DFT results

[rMS-RPBEl] InGa4As2Sb3 (space group R3m), (11-20) surface, 8.5 Å film: ionization potential = 4.64 eV
[r2SCAN] SSb2SeTe, two-dimensional crystal: ionization potential = 5.17 eV
[r2SCAN] F6TaTl(11-20) surface (space group R-3m), thickness t = 3.9 Å: ionization potential = 8.98 eV
[r2SCAN] Mo2Se3Te, S dopant on a Se site (site 2 of 3) in a sheet, 1-in-18 replacement (remark: doubtful): ionization potential = 5.63 eV
[PBEsol] Cd2Zn3S3Se2 (space group Imm2), (100) surface, 6.0 Å film: ionization potential = 5.65 eV
[HSE06] Al4As3InP2(100) surface (space group Imm2), thickness t = 6.0 Å: ionization potential = 5.52 eV
[r2SCAN] RbFeMo2O8 (rubidium iron molybdate) (space group P-3), (10-10) surface plane, thickness t = 4.9 Å (remark: not the ground state; doubtful): ionization potential = 6.60 eV
[rVV10] CaGeO6Se(11-20) surface (space group P312), thickness t = 7.3 Å: ionization potential = 7.21 eV
[HISS] La2Si2O7 (space group C2/m), (110) surface, 17.0 Å film: ionization potential = 7.05 eV
[HISS] GdS2 (gadolinium disulfide) (space group P21/c), (001) surface plane, thickness t = 15.5 Å: ionization potential = 5.68 eV
[TASK] AuGaSe2(010) surface (space group Pna21), thickness t = 8.5 Å: ionization potential = 5.76 eV
[PBEsol] Ge4SnTe5(010) surface (space group Cm), thickness t = 8.4 Å: ionization potential = 4.54 eV
[r2SCAN] Ag2AlBSe4(100) surface (space group I-4), thickness t = 11.5 Å: ionization potential = 5.76 eV
[HSE06] GaAlAsSb (space group Pmm2), (010) surface, 18.8 Å film: ionization potential = 5.08 eV
[HSE06] N4SiSnZn2(110) surface (space group Pmn21), thickness t = 8.4 Å: ionization potential = 5.30 eV
[r²SCAN+rVV10] CuScSrTe3(110) surface (space group Cmcm), thickness t = 12.1 Å: ionization potential = 4.63 eV